Calculated properties

DFT (LDA) gives Zn2Cd2S2SeTe in Pm, No. 6 (remark: doubtful: it includes the strain energy of another functional's geometry) an E_mix (ref. Cd4S2SeTe and Zn4S2SeTe, both Pm) of 13.45 meV atom⁻¹. DFT (LDA) predicts that Zn3CdS2SeTe in Cm (remark: doubtful: it includes the strain energy of another functional's geometry) has an E_mix (ref. Cd4S2SeTe and Zn4S2SeTe, both Pm) of 15.00 meV atom⁻¹.